DFT results

r²SCAN+rVV10 predicts that MoCl5 adsorbed on a-TiO2 (4.1 OH/nm²) (1.46 nm² cell) (remark: includes a surface proton's move; one patch of a glass that a learned potential made) has a change in the surface-normal dipole moment per cell on adsorption, positive if its positive end is on the vacuum side of -0.73 e Å, a zero-point energy (ZPE) contribution to the adsorption energy of 0.05 eV and an entropy of adsorption in the harmonic approximation at 250 °C and 1 bar of -199 J/(mol K).

r²SCAN+rVV10 gives H2 adsorbed on a full inhibitor layer of CF3COOH (bound by CF3COOH + OH* → C2O2F3* + H2O; 0.7 per nm²) on methyl-functionalized amorphous SiO2 (model of SiOCH) with 2.8 Si-CH3/nm² and 1.4 OH/nm² (1.45 nm² cell) (remark: one patch of a glass that a learned potential made; the slab may have a lower form) a change in the surface-normal dipole moment per cell on adsorption, positive if its positive end is on the vacuum side of 0.00 e Å, a zero-point energy (ZPE) contribution to the adsorption energy of 0.04 eV and an entropy of adsorption in the harmonic approximation at 250 °C and 1 bar of -58 J/(mol K).

r²SCAN+rVV10 gives butanoic acid adsorbed on clean Mo(110) (1.12 nm² cell) a change in the surface-normal dipole moment per cell on adsorption, positive if its positive end is on the vacuum side of 0.45 e Å, an adsorption-induced work function change of -0.76 eV, a zero-point energy (ZPE) contribution to the adsorption energy of -0.05 eV and an entropy of adsorption in the harmonic approximation at 250 °C and 1 bar of -197 J/(mol K).

r²SCAN+rVV10 predicts that (dimethylamino)dimethyl(octyl)silane adsorbed on a-Al2O3 (7.2 OH/nm²) (2.22 nm² cell) (remark: crowded by its periodic images; one patch of a glass that a learned potential made; the slab has a lower form) has a change in the surface-normal dipole moment per cell on adsorption, positive if its positive end is on the vacuum side of 0.55 e Å, a zero-point energy (ZPE) contribution to the adsorption energy of 0.15 eV and an entropy of adsorption in the harmonic approximation at 250 °C and 1 bar of -280 J/(mol K).